At the PBEsol ΔSCF on r2SCAN+rVV10 geometries level, a surface Ni atom (bonded to H and 4 Si, and to C and B of the adsorbate; 0.2 Å above the adsorbate-free surface's top heavy atom) beside intact adsorbed BMe3 on pristine NiSi(010) in the Pnma setting with b as the smallest lattice parameter (surface concentration Γ = 0.89 nm⁻²) (remark: its lab check passed, but had no case like this; the thin slab distorts; the surface is metastable, as it has a lower form) shows a Ni 2p3/2 binding energy shift relative to the substrate peak of -0.55 eV.
At the r2SCAN+rVV10 level, the reaction B-O + H2S → B-SH + H-O of one molecule with one B-O bond in borophosphosilicate glass with a 3:2:14 molar ratio of boron to phosphorus to silicon (model composition Si28B6P4O75) (at one 1.36 Å bond picked for a low product, with the attacked B bonded to 3 O, and the leaving O to 1 B and 1 Si at an angle of 149° to the bond, with the molecule beside it, before it reacts) (remark: the glass is a bond-switching model) shows a Bader charge on the attacked B atom of 2.44 e, a leaving O Bader charge of -1.63 e, a Bader charge of the molecule-derived S of 0.07 e and a Bader charge on the transferred H atom of 0.02 e.
According to binary-encounter-Bethe (BEB) theory on G0W0 levels//ωB97X-D3(BJ), gaseous RuCp(dmpd) (name: (cyclopentadienyl)(2,4-dimethylpentadienyl)ruthenium) (remark: not checked against measurements) has a maximum total electron-impact ionization cross section of 39.4 Å² and an electron energy E_max at peak ionization cross section of 70 eV.
At the transition-state theory with Eckart tunneling on ωB97M-V//ωB97X-D3(BJ) level, the gas-phase ligand exchange Ir(acac)3 + BH3 → IrH(acac)2 + BH2OC(CH3)(CHC(CH3)(O)) (acac: acetylacetonate) (remark: not checked against measurements) shows a log₁₀ of the second-order rate constant (cm³ molecule⁻¹ s⁻¹) in the infinite-pressure limit at 100 °C of -16.6, a log₁₀ of the second-order rate constant (cm³ molecule⁻¹ s⁻¹) in the infinite-pressure limit at 200 °C of -15.9, a log₁₀ of the second-order rate constant (cm³ molecule⁻¹ s⁻¹) in the infinite-pressure limit at 300 °C of -15.4 and a log₁₀ of the second-order rate constant (cm³ molecule⁻¹ s⁻¹) in the infinite-pressure limit at 400 °C of -15.0.
According to transition-state theory on ωB97M-V//r2SCAN+rVV10, the ligand transfer F* + SOCl2 → Cl* + SOFCl, which hands Cl to a top Zr atom (originally bonded to 6 F) on β-ZrF4 (100) facet (cell area 1.54 nm²) (remark: r2SCAN+rVV10 missed its lab check on barriers; a higher saddle may lie on the way; a lower path may exist) has a common logarithm of the reaction frequency per free site in s⁻¹ at 250 °C, gas supplied at 1 Torr of -2.4, a common logarithm of the reaction frequency per free site in s⁻¹ at 350 °C, gas supplied at 1 Torr of -2.0, a log10 of the surface reaction rate constant in s⁻¹ at 150 °C, from the adsorbed state of -3.7, a log10 of the surface reaction rate constant in s⁻¹ at 250 °C, from the adsorbed state of -0.6 and a log10 of the surface reaction rate constant in s⁻¹ at 350 °C, from the adsorbed state of 1.6.
According to r2SCAN+rVV10, an isolated Zr adatom at a close-packed step edge of Ag(100) (remark: the adatom is metastable, as it's lower once it enters or rearranges the surface; functionals disagree on its spin) has a distance to the closest Ag atom at the foot of the step of 2.79 Å, a net Bader charge at the bottom of the step of 1.15 e and a size of the Hirshfeld local spin moment at the step foot of 1.42 μ_B.
According to r2SCAN on HSE06 geometries, copper substituting for zinc next to sulfur substituting for oxygen in zincite (ZnO) (charge +1, spin 1, about Cs symmetry, nucleus: Cu with 3 O at 1.88 to 1.90 Å and 1 S at 2.24 Å, part of the defect and with the most spin) (remark: another electronic state than HSE06's) has a spin density integrated over the atom's Voronoi cell of 0.801 electrons.
At the r2SCAN meta-GGA level, an O atom (bonded to 2 Ga and 1 Zn at 1.83 to 1.95 Å) in amorphous InGaZnO_x (In/Ga/Zn molar ratio 2/1/2) (defect-free, melt-quenched sample 5) (remark: such values missed their lab check; a learned potential made the glass) shows a ¹⁷O quadrupolar coupling constant C_Q of 3.26 MHz and an electric-field-gradient (EFG) asymmetry η of 0.30.
According to RPBE on rescaled r2SCAN geometries, carbon diffusing interstitially in titanium aluminum nitride TiAlN2 (No. 141) (stable configuration: substitutional C on the N sublattice plus the ejected N atom) (remark: not checked against measurements; by separate channels that join only at a higher energy) has an Em in the (001) plane (w/o ZPE) of 1.86 eV and an energy barrier to diffusion parallel to the (001) plane with zero-point vibrational energy from r2SCAN of 1.81 eV.
According to r2SCAN meta-GGA, NbAl3 intermetallic (No. 139) (D0₂₂ lattice compressed along [001] under uniaxial stress, transverse and shear stresses relaxed) has a true compressive stress at 12% compression of 33.9 GPa, a true compressive stress at 14% compression of 35.8 GPa and a true compressive stress at 16% compression of 34.9 GPa.
At the DD-r2SCAN + one-dimensional multiphonon theory with HSE06 coupling level, rhodium substituting for gallium in zinc-blende GaP (overall spin moment 0 μB when the defect charge is +2, 1 μB when it is +1) (remark: such values missed their lab check badly, and real capture can be far faster) shows a σp(T = 300 K) for direct multiphonon capture of a hole at a defect of charge +1 of 8.1e-16 cm².
At the r2SCAN meta-GGA level, a Zn atom (bonded to 5 O; 3.61 Å from the defect) at an O vacancy (charge 0; the missing O was bonded to 2 Ga and 1 Zn; nearest metals Ga at 1.5 Å, Ga at 1.6 Å, Zn at 2.2 Å, Zn at 3.6 Å and Zn at 3.6 Å) in amorphous InGaZnO_x (In/Ga/Zn molar ratio 1/4/1) (remark: not checked against measurements; a learned potential made the glass; with the core hole its sign may differ) shows an initial-state Zn 1s binding energy relative to the average for zinc in the defect-free film of 0.18 eV and a Zn 1s binding energy shift without final-state effects, relative to the same atom in the absence of the defect of -0.01 eV.